{"formula": "Ni5Ba10O17", "sg": "C2/m, #12", "case": "(100) face", "xc": "DFT-r2SCAN", "work function Φ [eV]": 2.21}
{"formula": "CoMn3", "sg": "Cmcm, #63", "case": "(131) face", "xc": "DFT-r2SCAN", "work function Φ [eV]": 3.84}
{"formula": "pentaniobium trisilicide", "sg": "P63/mcm, #193", "case": "(11-22) face", "xc": "DFT-r2SCAN", "work function Φ [eV]": 4.12}
{"formula": "CuRhTa", "sg": "Cmcm, #63", "case": "(110) face", "xc": "DFT-r2SCAN", "work function Φ [eV]": 3.82}
{"formula": "β-Nb2C", "sg": "P-31m", "case": "(10-11) surface", "xc": "DFT-r2SCAN", "work function Φ [eV]": 3.09}
{"formula": "Co3Mn", "sg": "P4/mmm, #123", "case": "(112) face", "xc": "DFT-r2SCAN", "work function Φ [eV]": 4.22}
{"formula": "V2Mo2C3", "sg": "C2/m", "case": "(31-1) surface", "xc": "DFT-r2SCAN", "work function Φ [eV]": 4.21}
{"formula": "ErCrCoSi2", "sg": "P4/nmm", "case": "(101) surface", "xc": "DFT-r2SCAN", "work function Φ [eV]": 3.33}
{"formula": "WRh2O6", "sg": "P42/mnm, #136", "case": "(110) face", "xc": "DFT-r2SCAN", "work function Φ [eV]": 5.88}
{"formula": "FeNiAs", "sg": "P4/nmm", "case": "(001) surface", "xc": "DFT-r2SCAN", "work function Φ [eV]": 4.69}
{"formula": "dichromium phosphide", "sg": "Pnma, #62", "case": "(111) face", "xc": "DFT-PBEsol", "work function Φ [eV]": 4.47}
{"formula": "Pd13S2", "sg": "P-1, #2", "case": "(001) face", "xc": "DFT-r2SCAN", "work function Φ [eV]": 4.95}
{"formula": "VAlN2", "sg": "P63/mmc, #194", "case": "(10-10) face", "xc": "DFT-r2SCAN", "work function Φ [eV]": 3.33}
{"formula": "VNi2Ge", "sg": "P63/mmc, #194", "case": "(10-10) face", "xc": "DFT-r2SCAN", "work function Φ [eV]": 4.99}
{"formula": "SnPdRh", "sg": "Pnma, #62", "case": "(100) face", "xc": "DFT-r2SCAN", "work function Φ [eV]": 4.62}
{"formula": "Pt3W", "sg": "I4/mmm, #139", "case": "(213) face", "xc": "DFT-r2SCAN", "work function Φ [eV]": 5.22}
{"formula": "Ga3Mn4Ge", "sg": "P4/mmm, #123", "case": "(111) face", "xc": "DFT-r2SCAN", "work function Φ [eV]": 4.30}
{"formula": "Nb3NiS6", "sg": "P6322, #182", "case": "(0001) face", "xc": "DFT-r2SCAN", "work function Φ [eV]": 4.96}
{"formula": "CoTa2B2", "sg": "Immm, #71", "case": "(031) face", "xc": "DFT-r2SCAN", "work function Φ [eV]": 4.60}
{"formula": "SnNbCo2", "sg": "I4/mmm, #139", "case": "(301) face", "xc": "DFT-PBEsol", "work function Φ [eV]": 4.05}
{"formula": "MgCu4Sn", "sg": "F-43m", "case": "(100) surface", "xc": "DFT-r2SCAN", "work function Φ [eV]": 3.81}
{"formula": "Ga4CuCo2", "sg": "P4/mmm, #123", "case": "(201) face", "xc": "DFT-r2SCAN", "work function Φ [eV]": 4.69}
{"formula": "AlFe2B2", "sg": "Cmmm, #65", "case": "(041) face", "xc": "DFT-r2SCAN", "work function Φ [eV]": 4.65}
{"formula": "C38-type manganese aluminum germanide", "case": "(001) face", "xc": "DFT-r2SCAN", "work function Φ [eV]": 4.65}